| Compound | Symmetry | Case | measured | Functional | Result |
|---|---|---|---|---|---|
| inverse spinel SnCd₂O₄ | Imma, #74 | - | - | G0W0@r2SCAN (with r2SCAN's spin-orbit coupling added) | theoretical minimum direct band gap (G0W0+SOC) 2.08 eV; theoretical G₀W₀+SOC gap difference E_g(direct) − E_g(fundamental) 0.04 eV |
| CoLa₂NaO₆ | P2₁/c, #14 | - | - | DFT-PBE | largest atom-resolved magnetic moment 1.23 μ_B; magnetic polarization J 0.18 T; magnitude of the spin polarization at the Fermi level 100 %; FM stabilisation energy against the most favourable competing order 21.2 meV per magnetic atom |
| Sr2IrO4 | I4/mmm | - | - | DFT-r2SCAN | ρ 7.40 g/cm3; decomposition energy ΔE_d (compound minus competing phases) 19 meV atom⁻¹; cohesive energy per atom 5.33 eV atom⁻¹; D(E_F) 0.30 per eV per atom |
| VNbSe₄ | P2/m, #10 | - | - | DFT-r2SCAN | ρ 5.61 g/cm3; decomposition energy ΔE_d (compound minus competing phases) 25 meV atom⁻¹; cohesive energy per atom 4.45 eV atom⁻¹; D(E_F) 0.24 per eV per atom |
| Na₂Si₃O₇ | C2/c, #15 | - | - | DFT-r2SCAN | total magnetic moment per atom 0.00 μ_B/atom |
| anti-K2NiF4-type Ca₄P₂O | - | - | - | DFT-HSE06 | theoretical bandgap energy 2.01 eV |
| Pd₂Li₉O₄F₅ | Immm, #71 | - | - | DFT-HSE06 | theoretical direct gap E_g^dir 4.19 eV |
| MoLiRb₂Cl₆ | P-6m2, #187 | double counting: following, kelvin: 600 | - | PBEsol+DMFT at 600 K | magnetic-ion contribution to the states at the poorer edge of that gap 75 % |
| Co₂Cs₂O₅ | R-3m, #166 | - | - | DFT-HSE06 | theoretical direct gap E_g^dir 3.02 eV; ρ 4.39 g/cm3 |
| Cu₂K₂CsCl₇ | Cmce, #64 | - | - | r2SCAN+rVV10 | ρ 3.18 g/cm3; decomposition energy ΔE_d (compound minus competing phases) 6 meV atom⁻¹; cohesive energy per atom 3.26 eV atom⁻¹ |
| Ir₃La₂Si₂ | Cmcm, #63 | - | - | DFT-PBE | theoretical bandgap energy 0.00 eV |
| BP | Fm-3m, #225 | - | BP (F-43m): cohesive energy 984 kJ/mol (heats of formation); BP (cubic, F-43m): density 2.9 g/cm³ (298 K) | DFT-PBE | ρ 3.44 g/cm3; decomposition energy ΔE_d (compound minus competing phases) 1063 meV atom⁻¹; cohesive energy per atom 4.23 eV atom⁻¹; D(E_F) 0.37 per eV per atom |
| ZrHfO₄ | P2₁/m, #11 | - | - | DFT-r2SCAN | ρ 9.23 g/cm3; decomposition energy ΔE_d (compound minus competing phases) 102 meV atom⁻¹; cohesive energy per atom 7.57 eV atom⁻¹ |
| Mg₃Y | R-3m, #166 | - | - | DFT-PBE | ΔE_f -0.08 eV atom⁻¹ |
| AlAgLa₂ | P4/mmm, #123 | - | - | DFT-r2SCAN | ΔE_f -0.33 eV atom⁻¹ |
| ZnAu₅Pm | I-4m2, #119 | - | - | DFT-r2SCAN | ρ 14.86 g/cm3; decomposition energy ΔE_d (compound minus competing phases) -9 meV atom⁻¹; D(E_F) 0.37 per eV per atom |
| MoFe₂Na₂O₅ | P-1, #2 | - | - | r2SCAN+U | largest atom-resolved magnetic moment 3.36 μ_B; magnetic polarization J 0.00 T; FM stabilisation energy against the most favourable competing order -11 meV per magnetic atom |
| TiFeF₈ | C2/m, #12 | - | - | r2SCAN+U+rVV10 | largest atom-resolved magnetic moment 3.19 μ_B; magnetic polarization J 0.00 T; FM stabilisation energy against the most favourable competing order -99 meV per magnetic atom |
| InAuY | P-62m, #189 | - | - | DFT-PBE | ρ 9.55 g/cm3; decomposition energy ΔE_d (compound minus competing phases) -54 meV atom⁻¹; cohesive energy per atom 3.96 eV atom⁻¹; D(E_F) 0.38 per eV per atom |
| Be₂B₂O₅ | C2/c, #15 | - | - | DFT-r2SCAN | G 36 GPa; modulus of elasticity in tension 94 GPa |
| MnSiF6 | Fm-3m | - | - | DFT-r2SCAN | volume per atom 13.6 Å3/atom |
| orthorhombic NiGe | - | - | - | DFT-PBE | ρ 7.95 g/cm3; decomposition energy ΔE_d (compound minus competing phases) -37 meV atom⁻¹; cohesive energy per atom 4.55 eV atom⁻¹; D(E_F) 0.31 per eV per atom |
| Hg₅Cs₂Br₂Cl₁₀ | C2/m, #12 | - | - | DFT-r2SCAN | total magnetic moment per atom 0.00 μ_B/atom |
| InTeF7 | P21 | start: r²SCAN | - | GW (G0W0@r2SCAN) | theoretical bandgap energy 7.24 eV |
| RuCsO₄ | Pnma, #62 | - | - | DFT-r2SCAN | ΔE_f -1.24 eV atom⁻¹ |
| CuB₂PS₂ | I-4m2, #119 | - | - | r2SCANh | total magnetic moment per atom 0.00 μ_B/atom |
| CaICl | C2/m, #12 | - | - | r2SCAN+rVV10 | total magnetic moment per atom 0.00 μ_B/atom |
| FeCuLaSrO₅ | P2/m, #10 | - | - | r2SCAN+U | ρ 6.18 g/cm3; decomposition energy ΔE_d (compound minus competing phases) 60 meV atom⁻¹ |
| Cd₅S₄Cl₂ | Cm, #8 | - | - | DD-RSH-CAM with spin-orbit coupling | theoretical smallest vertical gap relative to the band gap E_g, both from DD-RSH-CAM 0.00 eV |
| HfMnF₆ | R-3, #148 | - | - | r2SCAN+U | volume per atom 16.2 Å3/atom |
| Ti2AgHg | P4/mmm | - | - | optB86b-vdW | ρ 9.65 g/cm3; decomposition energy ΔE_d (compound minus competing phases) 93 meV atom⁻¹; D(E_F) 1.30 per eV per atom |
| Co₃NaO₆ | Cm, #8 | - | - | r2SCAN+rVV10 | volume per atom 11.1 Å3/atom |